Calculated properties

Compound & Space group & System & Functional & Remark & Result \\
\hline
hexagonal La2O3 & P-3m1 & (F(O) + Si(La)) complex, charge +2, at a 6-fold site of O, Cs symmetry, local vibrational mode: the highest of 4 & r²SCAN & its lab check passed, but had no case like this & vibrational frequency in the harmonic approximation 864 1/cm; ω_harm (70-site cell, 1 k-point) 860 1/cm; ω_harm (defect ²⁸Si → ³⁰Si) 850 1/cm; harmonic vibrational frequency with ¹⁸O substituted for ¹⁶O at an O site 1.65 Å from the defect Si atom 849 1/cm \\
gas-phase dissociation Pt(OH)(dmap)⁻ → Pt(dmap)⁻ (rearranged) + OH & - & dmap: 1-dimethylamino-2-propoxo & ωB97M-V//ωB97X-D3(BJ) & not checked against measurements & D(0 K) 3.87 eV \\
the reaction CHOH* → CH* + OH* on Al/Cu-terminated η2-CuAl(001) (axes b < c < a) & - & - & harmonic transition-state theory on optB88-vdW//rev-vdW-DF2 & the same calculation in rev-vdW-DF2 missed its lab check on barriers & log10 of the forward rate coefficient in s⁻¹ at 200 °C 11.9; log10 of the forward rate coefficient in s⁻¹ at 300 °C 12.2; log10 of the forward rate coefficient in s⁻¹ at 400 °C 12.4; lg(k_rev/s⁻¹) at 300 °C, site-normalised, unit coverages -1.6 \\
MoP & P-6m2 & Pt on P's site, rich limits set by the pure elements or spontaneous vacancies, ignoring other compounds & r²SCAN & not checked against measurements & heat of solution of bulk platinum at the Mo-rich limit 1.70 eV; heat of solution of bulk platinum at the P-rich limit 3.11 eV \\
4H-SiC & P63mc & point defect Ir(i), 4H polytype, charge 0, spin 1/2, about C1 symmetry, nucleus: C with 4 Si at 1.82 to 1.90 Å, 2.84 Å from the atom with the most spin & PBEsol on HSE06 geometries & - & A_iso(¹³C) 16.8 MHz; dipolar ¹³C hyperfine coupling constant T (A∥ = a_iso + 2T) 3.07 MHz; net spin within the atom's Voronoi cell 0.029 electrons \\
antipolar orthorhombic Pbca HfO2 with cation fractions of 6.25% magnesium and 6.25% molybdenum & - & fully relaxed Hf28Mg2Mo2O64 supercell, one special quasi-random structure & HSE06 on r²SCAN+rVV10 geometries & not checked against measurements & total energy difference with respect to the polar Pca2_1 polymorph -2.4 meV per formula unit \\
bulk CdF2 & Fm-3m & etch reaction CdF2(s) + 2 HCl(g) → CdCl2(g) + 2 HF(g) & RPBE//r²SCAN+rVV10 & only r2SCAN+rVV10 has a lab check's verdict & overall energy of reaction per atom etched -0.01 eV \\
Si vacancy with 4 N in place of 4 C beside it near the interface of nitrided SiO2 on the polar faces of 4H-SiC & - & 3.2 Å into 4H-SiC from interface 1, Si face (0001) of 4H-SiC against nitrided SiO2 & TASK & one site in one model; shallow levels aren't counted & trap charge state in equilibrium with E_F at E_v of 4H-SiC 2 e; q at E_F = E_CBM (4H-SiC) 0.00 e \\
Ru(chd)(CO)3* → Ru(cyclo[CH2CHCHCHCHCH])(CO)3* + H* on Ru(10-15)/CO (5.9 CO per nm²) & - & 1.69 nm² cell, chd: 1,3-cyclohexadiene & rev-vdW-DF2 & this method missed its lab check on clean surfaces' barriers; an adsorbate's ring lies on the surface, and has nearly left its metal; an adsorbed state may be short-lived; the barrier may be far too high, as the path may not begin at the reactant's lowest pose & reverse E_a relative to isolated adsorbed products 2.53 eV \\
amorphous GeSe & - & reaction Ge-Ge + H2S → Ge-SH + H-Ge of one molecule with one Ge-Ge bond, lowest found in a search over such bonds & r²SCAN on r²SCAN+rVV10 geometries & barely checked against measurements; a learned potential made the glass; probably about 0.2 eV too low, to judge by coupled cluster on molecules; includes a lasting rearrangement of the glass & TS energy (relative to the isolated molecule and bare glass) 1.22 eV \\
β-Si3N4(0001) with 6.0 F and 6.0 NH per nm² & - & band of the Si-F stretch of F bonded to Si (mixed with the antisymmetric Si-N stretch of NH bonded to two Si; motion of the slab's own bonds; 9 modes per cell), cell covering 1.5 square nanometres & r²SCAN+rVV10 & - & average bond length for the stretching mode 1.596 Å; k_∥ (Cartesian, interatomic, along the bond) 28.2 eV/Å² \\
AlN & - & (Mg(Al) + Mg(Al)) complex, charge +1, spin 3/2, about C1 symmetry, nucleus: Al with 4 N at 1.86 to 1.91 Å, 3.74 Å from the atom with the most spin & PBEsol on HSE06 geometries & not a gapped ground state in this method; the isotropic part lacks core polarization & isotropic ²⁷Al HFCC -5.98 MHz; ²⁷Al dipolar hyperfine coupling b (A_∥ = a_iso + 2b) 0.37 MHz \\
cubic RuSi & Pm-3m & Li interstitial migration & r²SCAN & - & net Bader charge of the Li atom in the transition state 0.73 e; m_Li at the TS 0 μB; relaxation volume at the saddle point 14.1 Å³; minimum Li-Si distance at the transition state 1.97 Å; minimum Li-Ru distance at the transition state 2.18 Å \\
amorphous InZnO_x (In/Zn = 5/1) & - & O atom (bonded to 3 In; 2.11 Å from the defect) at interstitial H (charge +1; as a hydroxyl; nearest metals In at 2.5 Å, In at 2.6 Å, In at 2.7 Å, In at 2.8 Å and In at 3.2 Å) & HSE06 on r²SCAN geometries & such values missed their lab check; a learned potential made the glass; the sign means little, as η is near 1 & ¹⁷O quadrupolar coupling constant C_Q 2.74 MHz \\
wurtzite ZnO(10-10) bearing 11.9 F per nm² after fluorination & - & surface Zn atom (bonded to H, 2 F and 2 O; 0.9 Å below the adsorbate-free surface's top heavy atom) beside reacted B2H6 (rearranged), surface concentration Γ = 0.75 nm⁻² & r²SCAN+rVV10 & the surface is metastable, as it has a lower form; other products may be lower & zinc–hydrogen bond length 1.71 Å; minimum Zn–F bond length 1.95 Å; maximum bond distance r_max(Zn–F) 2.18 Å; minimum Zn–O bond length 2.02 Å; maximum bond distance r_max(Zn–O) 2.18 Å \\
HF dissociation (HF* → F* + H*) on Al3Ti(110), Al terminated, at a F precoverage of 15.0 per nm² & - & 1.4 nm² of surface per periodic cell & harmonic transition-state theory on rev-vdW-DF2 & this method missed its lab check on clean surfaces' barriers; the surface itself rearranges; the layer rearranges into a lower form than its reference; the layer has a lower arrangement that the search missed; the barrier may be too high, as the path starts above the reactants' lowest state; counts from the reactant's rearranged layer; the top may be too high, as its layer is in a higher form than the reactant's; may include a further rebuilding of the surface; a lower path, on which other bonds change too, may exist; the saddle is mainly another motion than the bond's breaking & log10 of the forward rate coefficient in s⁻¹ at 200 °C -5.6; log10 of the forward rate coefficient in s⁻¹ at 300 °C -2.6; log10 of the forward rate coefficient in s⁻¹ at 400 °C -0.6 \\
gaseous WH2 & - & name: tungsten dihydride & binary-encounter-Bethe (BEB) theory on G0W0 levels//ωB97X-D3(BJ) & not checked against measurements & total cross section for ionization by electron impact at 70 eV 7.94 Å²; total cross section for ionization by electron impact at 100 eV 7.39 Å²; total cross section for ionization by electron impact at 200 eV 5.58 Å²; total cross section for ionization by electron impact at 500 eV 3.17 Å²; total cross section for ionization by electron impact at 1000 eV 1.90 Å² \\
the aqueous reaction CH3C(O)OOH + SiF2(OH)(GeH3) → CH3COOH + SiF2(OH)(OGeH3) & - & undissociated molecules at 1 mol/L in pure water, no explicit solvent & DLPNO-CCSD(T)/CBS//B3LYP-D4 plus ωB97M-V/SMD solvation & checked against only a few measurements & Gibbs free energy of reaction at 25 °C -482.0 kJ mol⁻¹ \\
Al(CH3)2 on Al/Ni-terminated NiAl(110) at an EtCp precoverage of 3.0 per nm² & - & 1.64 nm² of surface per periodic cell & rev-vdW-DF2 & - & net Bader charge of the adsorbate 0.44 e; adsorbate-induced work function change 0.19 eV; highest harmonic vibrational frequency of the adsorbate 3038 1/cm \\
cubic Ga3AlP4 & P-43m & point defect Pd(Ga), chemically ordered alloy & DD-RSH-CAM & - & shortest Pd–P bond length, q = -2 2.35 Å; distance of the Pd atom from the lattice site, charge -2 0.02 Å; shortest Pd–P bond length, q = -3 2.33 Å; distance of the Pd atom from the lattice site, charge -3 0.01 Å \\
reaction Ti(CH3)Cp2* → Ti(CH3)(Cp)* + (Cp)* on Si-terminated C49-TiSi2(021) (axes a < c < b) & - & - & RPBE//rev-vdW-DF2 & DFT didn't follow the whole path & activation energy from the adsorbed reactant 1.57 eV \\
an N vacancy with added H near the interface of Al2O3 on Al0.25Ga0.75N(0001) & - & 1.5 Å into the Al0.25Ga0.75N from interface 1, the Ga face, (0001), of Al0.25Ga0.75N against Al2O3 & HISS & one site in one model; the defect moves or rebonds away from this site; includes a wider rearrangement of the stack; an unsure charge correction; the passivant doesn't stay bonded at the defect; its depth differs with its charge; not checked against measurements & ΔE_rxn for passivation at E_F = (E_C + E_V)/2 of Al0.25Ga0.75N (molecular H2 reservoir, negative = exothermic) 0.86 eV \\
α-quartz SiO2(10-10) with 7.6 vicinal silanols per nm², after adsorbing 6.1 HCl per nm² & - & simulation cell with a 1.31 nm² cross-section parallel to the surface & r²SCAN+rVV10 & - & mean net atomic charge (Bader) of added Cl with 1 H neighbors -0.44 e; mean bonded Cl-H interatomic distance, added Cl attached to 1 H 1.375 Å \\
clean Si0.25Ge0.75(001)-2×1 & - & band of the Si-P stretch of PH2 bonded to Si (mixed with the motion of the slab's own bonds; one mode per cell) at the reacting site after the step PH3(g) → PH2* + H* (at the two atoms of one dimer (bare Si and bare Si)), cell covering 2.5 square nanometres & GGA-PBEsol & not checked against measurements; the product may have lower forms & infrared band strength per cell for out-of-plane polarisation 2.7 km/mol \\
H3PO4-aided Si-O hydrolysis step in aqueous etching of Al silicate (cluster model SiF3-OAl(OH)2(H2O)) & - & with 3 extra explicit water molecules and 1 M etchant, via an associative route other than the lowest route identified & PBE0-D3(BJ)/SMD//B3LYP-D4 & this method missed its lab check; the metal has fewer neighbors than in many solids, so may react far more easily than its film; the metal may hold too few waters; forms with a further bridge, which can be much lower, were left out & Gibbs energy of activation at 25 °C taken as the largest increase from the reactants or any preceding minimum 57.3 kJ mol⁻¹ \\
solid C8H18Cl2N2Sb2 (SMILES CC(C)(C)[N]1[Sb]2([Cl])=[Sb]1([Cl])[N]2C(C)(C)C) & - & molecular crystal, space group P21/c, Z = 12 in the primitive cell & rev-vdW-DF2 & this method missed its lab check on differences between like compounds; the crystal's bond lengths may be wrong, to judge by measurements; the molecule's bonding changes as it leaves the crystal; the crystal's structure is less sure, from a coarse mesh; this functional's sublimation energies depend on the pseudopotentials & magnitude of the static lattice energy (vibrations neglected) 118.0 kJ mol⁻¹; estimated sublimation enthalpy ΔH_sub at 298 K (static ΔE_sub − 2RT) 113.0 kJ mol⁻¹; static sublimation energy without molecular relaxation 160.1 kJ mol⁻¹; energy change upon gas-phase geometry optimization of a molecule extracted from the crystal -42.2 kJ mol⁻¹ \\
gas-phase dissociative ionization e⁻ + NbCl4(OtBu) → NbCl3(OtBu)⁺ + Cl + 2 e⁻ & - & - & ωB97M-V//ωB97X-D3(BJ) & not checked against measurements & reaction threshold energy from thermochemistry at 0 K 9.96 eV \\
the gas-phase protolysis WO2ClI + HI → WO2I2 + HCl & - & - & ωB97X-D3(BJ) & - & entropy of reaction at 298 K and 1 bar -8.7 J/(mol K); change in zero-point energy on reaction 1.9 kJ mol⁻¹ \\
clean diamond C(100)(2×1), symmetric-dimer reconstruction & - & surface C atom (bonded to 3 C, and to N of the adsorbate; 0.1 Å above the adsorbate-free surface's top heavy atom) beside reacted Hf(NMe2)4 (split into C8H23HfN4 (on C) and H (on C)), surface concentration Γ = 0.99 nm⁻² & r²SCAN on r²SCAN+rVV10 geometries & other products may be lower & Bader charge on C in the ground state 0.28 e; Q_Bader of C (final state, incl. core-hole charge) -0.65 e \\
monoclinic HfO2 & - & (Sc(Hf) + V(O)) complex, O site, CN = 3 (Hf), d_avg = 2.08 Å, M = 0 μB (q = +1), 1 μB (q = 0), metastable at q = 0 & DD-r²SCAN & such barriers missed their lab check, and real ones can be far lower & classical electron trapping barrier from configuration-coordinate potential energy curves, defect charge +1 before capture 0.14 eV; Marcus barrier for electron capture in charge state +1 0.11 eV \\
InP & - & (O(P) + H(i)) complex, charge +2, Cs symmetry, local vibrational mode: the 4th highest of 5, in a phonon gap & r²SCAN & its lab check passed, but had no case like this; the structure may be metastable in r2SCAN & isotopic shift in harmonic frequency when the defect's ¹⁶O is replaced by ¹⁸O -8.7 1/cm \\
a perfect crystal of fcc Cu & - & pulled normal to (117) at 0 K with the lateral lattice held and no shear, in its smallest cell, which allows no slip & RPBE & not checked against measurements & ideal tensile strength σ_max (peak normal stress) 19.3 GPa \\